Computed values

crystal	space group	theory	result
CsUBS4	P21/m	r2SCAN	hole effective mass along [010] 4.7 m₀; m_h at 15° to [100] 29 m₀
AcOsH5	#63	r2SCAN	m_h* (∥ c) 0.82 m₀; a-axis hole effective mass 4.8 m₀; hole effective mass along [010] 16 m₀